First-principles data

## Sn₃AsTe₂(001) (C2/m), 6.6 Å thick
vdW-DF3-opt1 results
mean density of states in a window of roughly ±0.2 eV centred on E_F: 0.448 states/eV per atom

## MgGd₃O (R3̄m), Ca on the Mg site, 1-in-6 replacement
r2SCAN results
mean density of states in a window of roughly ±0.4 eV centred on E_F: 0.773 states/eV per atom
spin polarization near the Fermi level: -1.26 %
net spin magnetic moment per cell: 0.625 μ_B
largest on-site spin moment: 7.263 μ_B

## Rb₂ZnPo₂ (Ibam), Ga on the Zn site, 1-in-6 replacement
r2SCAN results
net spin magnetic moment per cell: 1 μ_B
largest on-site spin moment: 0.178 μ_B

## MgSc₆SnN₈ (P4̄2m), S on the N site (next to 1 Mg and 3 Sc), 1-in-16 replacement
r2SCAN results
calculated largest gap near E_F: 1.800 eV
calculated E_gap (HOMO-LUMO): 0.000 eV

## Pt₆Ni₂Al (C2/m)
PBEsol results
remark: without LO-TO splitting
highest optical phonon frequency at Γ: 335 cm-1

## RhAu8 (I4/mmm), (100) surface, 8.6 Å film
PBEsol results
γ_surf: 1.32 J/m^2

## Nb₃VCr₂Co₂ (I4mm)
BEEF-vdW results
volume: 14.0 Å^3/atom

## CoPt₂Al₄ (R3̄m)
PBEsol results
volume: 14.5 Å^3/atom

## MgTl₂SiTe₄(100) (I4̄2m), 12.5 Å thick
r2SCAN results
conduction band minimum below the vacuum level: 4.55 eV

## In6P3As2Sb (P1), Ge substituting for As, 1 in 6
PBEsol results
substitutional energy: 1.13 eV

## Hf₂VN₃ (P3̄m1), W on the vanadium site, 1-in-4 replacement
HSE06 results
remark: doubtful
substitutional energy: 2.19 eV

## PdAu, film with its surfaces parallel to the (100) planes, ~9 Å slab cut parallel to {0001} of the hexagonal parent structure, with Hg occupying the outermost Au sites
PBEsol results
remark: doubtful: the cells may differ in a second way, such as a distortion that only some of them made, so their differences needn't come from the stated change
mean nearest-neighbor separation: 2.766 Å
height difference Δz between the highest and lowest atoms: 7.769 Å
distance from a substituent to the closest unsubstituted atom of the slab: 2.796 Å

## Zr2Cu2Si2AsP (P4mm), neutral P vacancy, 32-atom cell, from the pure elements
r2SCAN+SOC results
remark: doubtful: it includes the strain energy of another functional's geometry
formation energy: 2.59 eV

## MoPt₃(110) (Pmmm), 6.8 Å thick
r2SCAN+SOC results
workfunction: 5.37 eV

## Nb2NiAl3 (P63/mmc), (10-10) surface, 4.4 Å film
PBEsol results
workfunction: 4.16 eV

## EuMg₂Sb₂ (P3̄m1), neutral Kr interstitial, 30-atom cell, chemical potentials of the pure elements
MACE-MPA-0 (machine-learned potential) results
formation energy: 0.89 eV

## Cr₃CAs(110) (Cmcm), 8.4 Å thick
PBEsol results
remark: not the ground state; doubtful
workfunction: 4.19 eV

## 2H-molybdenum(IV) selenide (P6₃/mmc), vanadium on the Mo site, with 12.5% vanadium
r2SCAN+D3(BJ) results
lattice parameter a: 3.308 Å
c lattice constant: 12.87 Å
⟨d_NN⟩ (dopant site, 6-fold coordination): 2.478 Å
change in average atomic volume: -0.706 %

## HfTiTe₃ (P2₁/m)
PBEsol results
mean density of states in a window of roughly ±0.4 eV centred on E_F: 0.679 states/eV per atom

## MgPbSe2 (C2/m), (100) surface, 4.0 Å film
HSE06 results
mean nearest-neighbor separation: 2.563 Å
film thickness measured between the outermost atomic centers: 2.374 Å
shortest interatomic distance d_min: 2.490 Å

## V₄HfTiO₁₀ (Amm2)
B1WC results
calculated largest gap near E_F: 1.612 eV
calculated E_gap (HOMO-LUMO): 1.612 eV
largest on-site spin moment: 1.839 μ_B

## CsSnGaF₆ (P1), neutral H interstitial, simulation box of 27 atoms
DD-r2SCANH results
calculated E_gap (HOMO-LUMO): 4.429 eV
net spin magnetic moment per cell: 1 μ_B
largest on-site spin moment: 0.240 μ_B

## BaAuSn (P63/mmc)
OFR2 results
mean density of states in a window of roughly ±0.2 eV centred on E_F: 0.972 states/eV per atom

## Ag3In (P63/mmc), (10-10) surface, 10.2 Å film
WC results
remark: doubtful
mean density of states in a window of roughly ±0.2 eV centred on E_F: 0.321 states/eV per atom